Within PBEsol on r²SCAN+rVV10 geometries, Ta in place of Hf at the 180° domain wall on (100) in polar orthorhombic (Pca21) HfO2 (with the tetragonal pattern reversed and the polar layers in register, charge +1, defect at (0, 0, 0) of the non-polar parent's cell, one defect per 51 Å² of wall, wall moving with oxygen crossing the cation plane) (remark: not checked against measurements; a well on the path isn't counted; uncorrected for its images' field, which can attract the wall) is found to have an energy barrier for the domain wall to step through the defect in the easier direction of 0.136 eV, an activation energy for the domain wall to step through the defect (harder direction) of 0.214 eV, an overall DW propagation barrier across the defect site (easier direction) of 0.178 eV and an overall migration barrier of the domain wall past the defect in the harder direction of 0.214 eV.
Within r²SCAN+rVV10, a vacancy of O at the 180° domain wall on (100) in polar orthorhombic (Pca21) HfO2 (with the tetragonal pattern kept and the polar layers in register, charge +1, defect at (0.25, 0.75, 0.25) of the non-polar parent's cell, 3-fold O site, one defect per 51 Å² of wall, wall moving with oxygen staying in its cation tetrahedron) (remark: not checked against measurements; the wall slides freely from some places; the fixed cell favours places midway through a step; depends on the cell's width; uncorrected for its images' field, which can attract the wall) is found to have an energy barrier for the domain wall to step through the defect in the easier direction of 0.060 eV, an activation energy for the domain wall to step through the defect (harder direction) of 0.082 eV, an overall DW propagation barrier across the defect site (easier direction) of 0.562 eV and an overall migration barrier of the domain wall past the defect in the harder direction of 0.566 eV.
Ba-for-Al substitution at the (11-20) 180° domain wall of wurtzite-structure AlN (armchair inversion domain boundary, defect charge state -1, one defect per 107 Å² of wall area, wall kept planar as it moves) was studied in PBEsol on r²SCAN+rVV10 geometries (remark: not checked against measurements; uncorrected for its images' field, which can attract the wall), where its energy barrier for the domain wall to step through the defect in the easier direction equals 1.929 eV, its activation energy for the domain wall to step through the defect (harder direction) equals 1.929 eV, its overall DW propagation barrier across the defect site (easier direction) equals 2.278 eV and its overall migration barrier of the domain wall past the defect in the harder direction equals 2.279 eV.
Within LDA on r²SCAN+rVV10 geometries, substitutional aluminum at the Hf site in the 180° polarization domain wall lying on (010) in Pca2_1 HfO2 (tetragonal-preserving, in-register wall, +1% biaxial strain normal to the polar direction, q=-1, defect at (0, 0, 0) in non-polar parent coordinates, wall area per defect 53 Å², wall migration with each O confined to its cation tetrahedron) (remark: not checked against measurements; uncorrected for its images' field, which can attract the wall; may be far too low, as this method favours a form midway through the step) is found to have an energy barrier for the domain wall to step through the defect in the easier direction of 0.126 eV and an activation energy for the domain wall to step through the defect (harder direction) of 0.300 eV.
Gd in place of Ga at the 180° domain wall on (21-30) in wurtzite GaN (an IDB* with a kink every 2½ cells, whose step moves those kinks, charge 0, one defect per 87 Å² of wall) was studied in r²SCAN on r²SCAN+rVV10 geometries (remark: not checked against measurements), where its energy barrier for the domain wall to step through the defect in the easier direction equals 0.845 eV, its activation energy for the domain wall to step through the defect (harder direction) equals 0.863 eV, its overall DW propagation barrier across the defect site (easier direction) equals 1.262 eV, its overall migration barrier of the domain wall past the defect in the harder direction equals 1.354 eV and its pristine-wall migration barrier for the same area of wall equals 1.135 eV.